Task: estimate the r2SCAN+rVV10 result for La2InTe4Cl [Pbam].
Answer: E_f -1.57 eV/atom

Q: What does r2SCAN+rVV10 give for ArNi2O4 [R-3m]?
A: The E_f is -0.78 eV/atom.

Q: What does r2SCAN+rVV10 give for PdSiO2F2 [Cmcm]?
A: The E_f is -2.26 eV/atom.

Q: What does DFT-r2SCAN give for NaHfTaWO8 [I-4]?
A: The E_f is -2.86 eV/atom.